SrAgGa2Si in Imm2, no. 44
functional: DFT (r2SCAN)
V/N: 20.5 Å³ per atom

NaOs2O2Cl6 in Immm, no. 71
functional: r2SCAN+rVV10
V/N: 19.9 Å³ per atom

LaNiCuIn2 in P4/nmm, no. 129
functional: DFT (r2SCAN)
V/N: 21.0 Å³ per atom

Sc2HfCo9 in R-3m
functional: DFT (r2SCAN)
V/N: 13.1 Å³ per atom

V6Mo5Si in Immm, no. 71
functional: DFT (r2SCAN)
V/N: 14.1 Å³ per atom

CsLiFeS2 in Cmme, no. 67
functional: DFT (r2SCAN)
V/N: 23.4 Å³ per atom

C26H22CuN4O10 in P-1
functional: r2SCAN+rVV10
V/N: 9.6 Å³ per atom

Ba2HgS3 in Pnma, no. 62
functional: r2SCAN+rVV10
V/N: 27.9 Å³ per atom

Mg14InBi in P-6m2
functional: DFT (r2SCAN)
V/N: 22.9 Å³ per atom

LiBaLaS3 in Pnma, no. 62
functional: r2SCAN+rVV10
V/N: 24.0 Å³ per atom

Sc3AsTe2 in C2/m, no. 12
functional: DFT (r2SCAN)
V/N: 23.8 Å³ per atom

KNa4Br5 in C2/m
functional: r2SCAN+rVV10
V/N: 27.4 Å³ per atom